Calculated properties

## diamond cubic Si [Fd-3m], interstitial C next to interstitial H, charge 0, C1 symmetry, local vibrational mode: the highest of 7, mainly a stretch of C-H
DFT (r2SCAN) results
change in harmonic wavenumber upon deuteration at the defect's H site: -786.1 cm^-1
harmonic isotopic frequency ratio ω_H/ωD (D substituted for the H atom of the defect): 1.364
¹²C→¹³C isotope shift of the harmonic frequency for the defect's C atom: -8.3 cm^-1

## 4H-silicon carbide, O(i)–Be(Si), 4H polytype, charge -2, Cs symmetry, local vibrational mode: the 4th highest of 5, mostly of atoms other than the defect's O and Be, in a phonon gap
DFT (r2SCAN) results
remark: its lab check passed, but had no case like this
change in harmonic vibrational frequency when carbon-13 replaces one carbon-12 atom 1.87 Å from the defect's beryllium: -13.7 cm^-1